- polar orthorhombic (Pca21) HfO2 with Y on 6.25% of the cation sites and compensating vacancies on 1.56% of the O sites, coherently strained (001) film, -3% biaxial, disorder represented by one Hf30Y2O63 quasirandom cell, single ferroelectric domain, 1-axis long, 3-axis parallel to the fluorite-referenced polarization: r²SCAN+rVV10 clamped-ion elastic constant C33 473 GPa
- polar orthorhombic (Pca21) HfO2 with Ca on 3.12% of the cation sites and compensating vacancies on 1.56% of the O sites, coherently strained (001) film, -3% biaxial, disorder represented by one Hf31CaO63 quasirandom cell, single ferroelectric domain, 1-axis long, 3-axis parallel to the fluorite-referenced polarization: r²SCAN+rVV10 clamped-ion elastic constant C33 471 GPa
- Te-doped polar orthorhombic Hf0.5Zr0.5O2 (Pca2₁) with Te on 12.5% of cation sites, σ = 0, Hf14Zr14Te4O64 SQS (one configuration), monodomain, direction 1 = longest axis, direction 3 = +P defined from the fluorite structure: r²SCAN+rVV10 clamped-ion elastic constant C33 414 GPa
- polar orthorhombic (Pca21) ZrO2 with Al on 18.8% of the cation sites and compensating vacancies on 4.69% of the O sites, stress-free, one quasi-random Zr26Al6O61 cell, single domain, axis 1 the long one and 3 along the polarization as counted from fluorite: r²SCAN+rVV10 (remark: the polar phase is strongly distorted) clamped-ion elastic constant C33 433 GPa
- polar orthorhombic (Pca21) HfO2 with Ba on 3.12% of the cation sites and compensating vacancies on 1.56% of the O sites, coherently strained (111) film, +3% biaxial, disorder represented by one Hf31BaO63 quasirandom cell, single ferroelectric domain, 1-axis long, 3-axis parallel to the fluorite-referenced polarization: r²SCAN+rVV10 clamped-ion elastic constant C33 416 GPa
- wz-Al0.67Sc0.33N:Zn,Hf with 8.33% Zn and 8.33% Hf as percentages of all cation sites, σ = 0, monodomain, single SQS configuration, Al24Sc16Hf4Zn4N48: r²SCAN+rVV10 clamped-ion elastic constant C33 342 GPa
- wz-GaN:Li,Ti with 12.5% Li and 25% Ti as percentages of all cation sites, σ = 0, monodomain, single SQS configuration, Ga30Ti12Li6N48: r²SCAN+rVV10 clamped-ion elastic constant C33 384 GPa
- polar orthorhombic (Pca21) ZrO2 with Gd on 12.5% of the cation sites and compensating vacancies on 3.12% of the O sites, coherently strained (111) film, 0% biaxial, disorder represented by one Zr28Gd4O62 quasirandom cell, single ferroelectric domain, 1-axis long, 3-axis parallel to the fluorite-referenced polarization: r²SCAN+rVV10 (remark: a more distorted form of the stress-free polar phase is lower) clamped-ion elastic constant C33 410 GPa
- polar orthorhombic (Pca21) Hf0.5Zr0.5O2 with Sc on 12.5% of the cation sites and compensating vacancies on 3.12% of the O sites, σ = 0, Hf14Zr14Sc4O62 SQS (one configuration), monodomain, direction 1 = longest axis, direction 3 = +P defined from the fluorite structure: r²SCAN+rVV10 clamped-ion elastic constant C33 444 GPa
- polar orthorhombic (Pca21) ZrO2 with Ga on 6.25% of the cation sites and compensating vacancies on 1.56% of the O sites, coherently strained (111) film, -1% biaxial, disorder represented by one Zr30Ga2O63 quasirandom cell, single ferroelectric domain, 1-axis long, 3-axis parallel to the fluorite-referenced polarization: r²SCAN+rVV10 (remark: the polar phase is strongly distorted) clamped-ion elastic constant C33 451 GPa
- polar orthorhombic (Pca21) HfO2 with Mg on 3.12% of the cation sites and compensating vacancies on 1.56% of the O sites, (111) film at +3% biaxial strain, one quasi-random Hf31MgO63 cell, single domain, axis 1 the long one and 3 along the polarization as counted from fluorite: r²SCAN+rVV10 clamped-ion elastic constant C33 427 GPa
- polar orthorhombic (Pca21) ZrO2 with Ca on 3.12% of the cation sites and compensating vacancies on 1.56% of the O sites, coherently strained (001) film, -2% biaxial, disorder represented by one Zr31CaO63 quasirandom cell, single ferroelectric domain, 1-axis long, 3-axis parallel to the fluorite-referenced polarization: r²SCAN+rVV10 clamped-ion elastic constant C33 431 GPa
- w-GaN:B with B at 16.7% of cation sites, film orientation (0001), +1% biaxial strain, single quasi-random Ga40B8N48 supercell, mono-domain: r²SCAN+rVV10 (remark: linear only in small strains) clamped-ion elastic constant C33 499 GPa
- C-doped polar orthorhombic Hf0.5Zr0.5O2 (Pca2₁) with C on 12.5% of cation sites, σ = 0, Hf14Zr14C4O64 SQS (one configuration), monodomain, direction 1 = longest axis, direction 3 = +P defined from the fluorite structure: r²SCAN+rVV10 clamped-ion elastic constant C33 452 GPa
- polar orthorhombic (Pca21) Hf0.5Zr0.5O2 with Er on 12.5% of the cation sites and compensating vacancies on 3.12% of the O sites, stress-free, one quasi-random Hf14Zr14Er4O62 cell, single domain, axis 1 the long one and 3 along the polarization as counted from fluorite: r²SCAN+rVV10 clamped-ion elastic constant C33 425 GPa
- polar orthorhombic (Pca21) ZrO2 with Ba on 3.12% of the cation sites and compensating vacancies on 1.56% of the O sites, coherently strained (001) film, -2% biaxial, disorder represented by one Zr31BaO63 quasirandom cell, single ferroelectric domain, 1-axis long, 3-axis parallel to the fluorite-referenced polarization: r²SCAN+rVV10 clamped-ion elastic constant C33 419 GPa
- polar orthorhombic (Pca21) HfO2 with Sr on 9.38% of the cation sites and compensating vacancies on 4.69% of the O sites, stress-free, one quasi-random Hf29Sr3O61 cell, single domain, axis 1 the long one and 3 along the polarization as counted from fluorite: r²SCAN+rVV10 (remark: the polar phase is strongly distorted) clamped-ion elastic constant C33 435 GPa
- polar orthorhombic (Pca21) Hf0.5Zr0.5O2 with Y on 6.25% of the cation sites, Sc on 6.25% of the cation sites and compensating vacancies on 3.12% of the O sites, stress-free, one quasi-random Hf14Zr14Y2Sc2O62 cell, single domain, axis 1 the long one and 3 along the polarization as counted from fluorite: r²SCAN+rVV10 (remark: the polar phase is strongly distorted) clamped-ion elastic constant C33 457 GPa
- wurtzite GaN with Ca on 25% of the cation sites and Ta on 12.5% of the cation sites, stress-free, one quasi-random Ga30Ca12Ta6N48 cell, single domain: r²SCAN+rVV10 clamped-ion elastic constant C33 336 GPa
- Ga- and Nb-codoped o-HfO2 (Pca2₁), Ga at 12.5% and Nb at 12.5% of the cation sublattice, σ = 0, Hf24Ga4Nb4O64 SQS (one configuration), monodomain, direction 1 = longest axis, direction 3 = +P defined from the fluorite structure: r²SCAN+rVV10 clamped-ion elastic constant C33 460 GPa
- Hf0.5Zr0.5O2:Si (polar orthorhombic, Pca2_1) with Si on 6.25% of cation sites and 3.12% of O sites vacant, the vacancies uncompensated, σ = 0, Hf15Zr15Si2O62 SQS (one configuration), monodomain, direction 1 = longest axis, direction 3 = +P defined from the fluorite structure: r²SCAN+rVV10 (remark: the polar phase is strongly distorted) clamped-ion elastic constant C33 453 GPa
- polar orthorhombic (Pca21) Hf0.5Zr0.5O2 with Sc on 12.5% of the cation sites and compensating vacancies on 3.12% of the O sites, coherently strained (111) film, +2% biaxial, disorder represented by one Hf14Zr14Sc4O62 quasirandom cell, single ferroelectric domain, 1-axis long, 3-axis parallel to the fluorite-referenced polarization: r²SCAN+rVV10 (remark: the polar phase is strongly distorted) clamped-ion elastic constant C33 427 GPa
- wurtzite AlN with Ca on 16.7% of the cation sites and Si on 16.7% of the cation sites, stress-free, one quasi-random Al32Ca8Si8N48 cell, single domain: r²SCAN+rVV10 clamped-ion elastic constant C33 429 GPa
- polar orthorhombic (Pca21) Hf0.5Zr0.5O2 with Ca on 3.12% of the cation sites and compensating vacancies on 1.56% of the O sites, coherently strained (001) film, -3% biaxial, disorder represented by one Zr16Hf15CaO63 quasirandom cell, single ferroelectric domain, 1-axis long, 3-axis parallel to the fluorite-referenced polarization: r²SCAN+rVV10 clamped-ion elastic constant C33 456 GPa
- La,Gd-codoped polar orthorhombic (Pca2_1) ZrO2 with La on 6.25% and Gd on 6.25% of the cation sites and compensating vacancies on 3.12% of the O sites, σ = 0, Zr28La2Gd2O62 SQS (one configuration), monodomain, direction 1 = longest axis, direction 3 = +P defined from the fluorite structure: r²SCAN+rVV10 (remark: the polar phase is strongly distorted) clamped-ion elastic constant C33 415 GPa
- 12.5 cat% Y-doped polar orthorhombic ZrO2 (Pca21) with charge-compensating vacancies on 3.12% of the oxygen sites and dopants sequentially filling neighboring cation layers perpendicular to the c axis, mechanically free, Zr28Y4O62 cell, monodomain, long axis as 1, polarization as 3, sign of P taken from the fluorite reference: r²SCAN+rVV10 (remark: the polar phase is strongly distorted) clamped-ion elastic constant C33 434 GPa
- w-AlN:Sc with Sc at 33.3% of cation sites, film orientation (0001), +3% biaxial strain, single quasi-random Al32Sc16N48 supercell, mono-domain: r²SCAN+rVV10 clamped-ion elastic constant C33 328 GPa
- polar orthorhombic (Pca21) Hf0.5Zr0.5O2 with Y on 6.25% of the cation sites and compensating vacancies on 1.56% of the O sites, coherently strained (001) film, -3% biaxial, disorder represented by one Hf15Zr15Y2O63 quasirandom cell, single ferroelectric domain, 1-axis long, 3-axis parallel to the fluorite-referenced polarization: r²SCAN+rVV10 clamped-ion elastic constant C33 458 GPa
- polar orthorhombic (Pca21) ZrO2 with Ge on 6.25% of the cation sites and uncompensated vacancies on 3.12% of the O sites, stress-free, one quasi-random Zr30Ge2O62 cell, single domain, axis 1 the long one and 3 along the polarization as counted from fluorite: r²SCAN+rVV10 clamped-ion elastic constant C33 405 GPa
- Al- and Ta-codoped o-Hf0.5Zr0.5O2 (Pca2₁), Al at 12.5% and Ta at 12.5% of the cation sublattice, σ = 0, Hf12Zr12Al4Ta4O64 SQS (one configuration), monodomain, direction 1 = longest axis, direction 3 = +P defined from the fluorite structure: r²SCAN+rVV10 clamped-ion elastic constant C33 457 GPa